Simulation summary

Q: What does HSE06 give for LiLuPdSn (F-43m)?
A: The formation energy is -0.92 eV per atom.

Q: What does PBEsol give for AgH2KRb4Te2 (I4/mmm)?
A: The formation energy is -0.53 eV per atom.

Task: estimate the rVV10 result for Sn2PtS4Se2 (C2/m).
Answer: formation energy -0.46 eV per atom

Q: What does HSE06+D3(BJ) give for BiF12MgSb (P1)?
A: The formation energy is -2.42 eV per atom.